{"formula": "Sn2Al2PtIrY3", "sg": "Amm2", "xc": "r2SCAN", "distance between the nearest iridium and aluminum atoms [angstrom]": 2.59, "distance between the nearest yttrium and iridium atoms [angstrom]": 2.68, "distance between the nearest platinum and aluminum atoms [angstrom]": 2.74, "distance between the nearest platinum and tin atoms [angstrom]": 2.80}
{"formula": "CoKF4", "sg": "Cmcm", "xc": "r2SCAN+U", "distance between the nearest cobalt and fluorine atoms [angstrom]": 1.83, "distance between the nearest potassium and fluorine atoms [angstrom]": 2.64}
{"formula": "Ni5YP2", "sg": "Immm", "xc": "r2SCAN", "distance between the nearest nickel and phosphorus atoms [angstrom]": 2.15, "distance between the nearest yttrium and phosphorus atoms [angstrom]": 2.87}
{"formula": "SnYbLa2O6", "sg": "R-3", "xc": "r2SCAN", "distance between the nearest tin and oxygen atoms [angstrom]": 2.07, "distance between the nearest ytterbium and oxygen atoms [angstrom]": 2.29, "distance between the nearest lanthanum and oxygen atoms [angstrom]": 2.37}